Simulation summary

* TaK₃Sb₂O₉ (P-3m1): DFT (LDA) theoretical density 6.237 g/cm^3, avg. NN distance rNN 2.126 Å, cell parameter a 5.563 Å, unit-cell edge length c 6.813 Å, mean distance between the potassium site and the 12 closest atoms 2.781 Å
* ZrGeSiO₆ (P2): DFT-r2SCAN theoretical density 2.919 g/cm^3, avg. NN distance rNN 1.693 Å, cell parameter a 5.311 Å, lattice parameter b 6.125 Å, unit-cell edge length c 5.652 Å, conventional-cell β 117.0 °
* Bi₂MnCr (Pnnm): DFT-PBEsol theoretical density 10.13 g/cm^3, avg. NN distance rNN 2.795 Å, cell parameter a 5.725 Å, lattice parameter b 7.205 Å, unit-cell edge length c 4.172 Å, mean distance between the bismuth site and the 6 closest atoms 2.799 Å
* ZrPb₂SiO₆ (Amm2): DFT-r2SCAN theoretical density 7.782 g/cm^3, avg. NN distance rNN 1.918 Å, cell parameter a 7.215 Å, lattice parameter b 5.951 Å, unit-cell edge length c 6.259 Å, mean distance between the lead site and the 5 closest atoms 2.521 Å
* WMoO₅ (I4mm): DFT-PBE theoretical density 4.759 g/cm^3, avg. NN distance rNN 1.877 Å, cell parameter a 5.253 Å, unit-cell edge length c 9.099 Å, mean distance between the molybdenum site and the 5 closest atoms 1.904 Å
* NiHgPd₂O₄ (C2/m): DFT (LDA) theoretical density 8.906 g/cm^3, avg. NN distance rNN 1.944 Å, cell parameter a 11.80 Å, lattice parameter b 2.879 Å, unit-cell edge length c 5.913 Å, conventional-cell β 95.60 °
* AgB₄Ge (Pmmm): DFT-PBE theoretical density 5.844 g/cm^3, avg. NN distance rNN 2.042 Å, cell parameter a 3.039 Å, lattice parameter b 3.903 Å, unit-cell edge length c 5.360 Å, mean distance between the silver site and the 12 closest atoms 2.631 Å
* HfCSi4N8 (Pm): DFT-PBEsol theoretical density 4.587 g/cm^3, avg. NN distance rNN 1.669 Å, cell parameter a 7.551 Å, lattice parameter b 2.926 Å, unit-cell edge length c 7.707 Å, conventional-cell β 118.1 °